GeSiO4(110) (space group C222_1), film 15.0 angstroms in thickness | GGA-PBE (remark: doubtful: it includes the strain energy of another functional's geometry) | surface energy γ 1.00 J/m²